r²SCAN gives S on Al's site near Al on Ru's site in AlRu (No. 221) (remark: not checked against measurements; may not be converged with the cell's size) a formation energy relative to that of S on Ru's site of -0.45 eV.
RPBE gives diffusion of the Ir vacancy along the coincidence interface of IrAl(110) with O-terminated α-quartz SiO2(0001) (periodic interface cell with 10:6 surface cells, 0° between the lattices, SiO2 strain 1.4% × -0.6%) (remark: the same calculation in r2SCAN missed its lab check; an idealized interface) a migration barrier (along [001]) of 3.30 eV, a migration barrier (along [1-10]) of 2.59 eV, a migration barrier in the easiest direction minus the bulk's of -1.65 eV and a migration barrier in the easiest direction minus the bulk's, plus the segregation energy of -1.92 eV.